HSE06 run on tetragonal Ca2ScPd3As4 (P-4m2), Ti incorporated on the Sc sublattice, on 1 of 4 sublattice sites finished: DOS within ~0.4 eV of EF = 0.271 states/eV per atom
r2SCAN run on orthorhombic Ti3W (Cmcm), neutral Ti vacancy (14-fold site), periodic cell with 32 atoms finished: DOS within ~0.4 eV of EF = 1.382 states/eV per atom
AM05 run on hexagonal MgIrP (P-62m) finished: DOS within ~0.4 eV of EF = 0.260 states/eV per atom
HSE06 run on Hf2VS4Te2, neutral S vacancy (next to 1 Hf and 2 V) in a sheet, 27-atom cell finished: DOS within ~0.4 eV of EF = 0.143 states/eV per atom, spin polarization around the Fermi energy = 48.57 %, net μ_spin per cell = 6.999 μ_B, largest local spin magnetic moment μ_spin = 2.187 μ_B
r2SCAN run on trigonal HfZrCN (P3m1), Mo incorporated on the Hf sublattice (next to 6 C), on 1 of 8 sublattice sites finished: DOS within ~0.4 eV of EF = 0.273 states/eV per atom
r2SCAN run on CoPt4Ni3Si4 (Pm) finished: DOS within ~0.4 eV of EF = 0.288 states/eV per atom
mBEEF run on tetragonal Co2PtNi2Al5 (P4mm) finished: DOS within ~0.4 eV of EF = 0.446 states/eV per atom
HSE06 run on Zr2Ta2AlC3 (P3m1) finished: DOS within ~0.4 eV of EF = 0.268 states/eV per atom
SOGGA run on tetragonal MoPtNi2 (I4/mmm), neutral Pt vacancy, periodic cell with 32 atoms finished: DOS within ~0.4 eV of EF = 0.881 states/eV per atom
HSE12s run on Rh2Pt (Pnma) finished: DOS within ~0.4 eV of EF = 1.076 states/eV per atom
HSE06 run on tetragonal LaPt2Zn2 (P4/mmm), neutral Pt vacancy, periodic cell with 30 atoms finished: DOS within ~0.4 eV of EF = 0.406 states/eV per atom
r2SCAN run on ZrTiN (C2/m), neutral Zr vacancy, 36-atom cell finished: DOS within ~0.4 eV of EF = 0.686 states/eV per atom
HSE06+D3(BJ) run on monoclinic Zr2Pt4S6AsSe5 (Cm), widely separated impurity pair finished: DOS within ~0.4 eV of EF = 0.161 states/eV per atom
LDA run on monoclinic GeSi4C4Sn (Cm) finished: DOS within ~0.4 eV of EF = 0.108 states/eV per atom
optB88-vdW run on triclinic WMo9Ge4Si2 (P1), Sn incorporated on the Si sublattice (next to 10 Mo), on 1 of 4 sublattice sites finished: DOS within ~0.4 eV of EF = 0.649 states/eV per atom
r2SCAN+SOC run on orthorhombic AuCu4 (Immm), neutral Cu vacancy (next to 4 Au and 8 Cu), periodic cell with 35 atoms finished: DOS within ~0.4 eV of EF = 0.287 states/eV per atom
MS-PBEl run on monoclinic ZrVSe4 (P2/m), As incorporated on the Se sublattice (next to 1 V and 2 Zr), x_As = 25% finished: DOS within ~0.4 eV of EF = 0.470 states/eV per atom, spin polarization around the Fermi energy = 40.67 %, net μ_spin per cell = 0.640 μ_B, largest local spin magnetic moment μ_spin = 0.991 μ_B
HSE06 run on orthorhombic SrEuAg2Cu2Ge4 (C222) finished: DOS within ~0.4 eV of EF = 0.295 states/eV per atom, spin polarization around the Fermi energy = 4.00 %, largest local spin magnetic moment μ_spin = 6.947 μ_B, energy relative to the composition-weighted average of SrAgCuGe2 and EuAgCuGe2 in their I-4m2 forms = 0.474 meV/atom
r2SCAN-L run on tetragonal PdSe (P42/m) finished: DOS within ~0.4 eV of EF = 0.405 states/eV per atom
HSEsol run on orthorhombic Ca2IrRhGe4 (Amm2), Al incorporated on the Ge sublattice (next to 1 Ge, 2 Ir and 1 Rh), on 1 of 16 sublattice sites finished: DOS within ~0.4 eV of EF = 0.325 states/eV per atom
r2SCAN run on Si8Ge5CSn2 (Pm) finished: DOS within ~0.4 eV of EF = 0.104 states/eV per atom, energy relative to the composition-weighted average of Si4C3Sn and Si4Ge3Sn in their R3m forms = 118.6 meV/atom
PBEsol run on TaTi5 (P6/mmm) finished: DOS within ~0.4 eV of EF = 1.223 states/eV per atom, highest Γ-point phonon frequency of the simulation cell = 291.6 cm-1, ΔE_mix vs. P6/mmm Ti and P6/mmm Ta = -1.799 meV/atom
GAM run on monoclinic Mg4Au6InHg (P2/m) finished: DOS within ~0.4 eV of EF = 0.269 states/eV per atom
PBEsol run on orthorhombic BaCoGa4 (Pmma), Ni incorporated on the Co sublattice, on 1 of 4 sublattice sites finished: DOS within ~0.4 eV of EF = 0.423 states/eV per atom
PBEsol run on tetragonal SiSn (I-4m2) finished: DOS within ~0.4 eV of EF = 0.118 states/eV per atom
PBEsol run on Ta13W3 (Amm2), neutral O interstitial, 32-atom cell finished: DOS within ~0.4 eV of EF = 0.972 states/eV per atom
r2SCAN run on rhombohedral TaNb2C2 (R-3m), vanadium incorporated on the Nb sublattice, on 1 of 14 sublattice sites finished: DOS within ~0.4 eV of EF = 0.392 states/eV per atom
r2SCAN run on SrPd2SnAs (P4/nmm), neutral Sn vacancy, 30-atom cell finished: DOS within ~0.4 eV of EF = 0.418 states/eV per atom
PBEsol run on V5MoFe2 (I4/mmm), Co substituting for Fe, 25% Co finished: DOS within ~0.4 eV of EF = 0.897 states/eV per atom, spin polarization around the Fermi energy = 2.73 %, net μ_spin per cell = 0.332 μ_B, largest local spin magnetic moment μ_spin = 0.280 μ_B
PBEsol run on rhombohedral Zr3TiIn3Se8 (R-3m) finished: DOS within ~0.4 eV of EF = 0.533 states/eV per atom
HSE06 run on triclinic Sn3Ge3Si2C4 (P1) finished: DOS within ~0.4 eV of EF = 0.066 states/eV per atom
PBEsol run on TaPt6Al (P4/mmm), Si substituting for Al, 1 in 4 finished: DOS within ~0.4 eV of EF = 0.373 states/eV per atom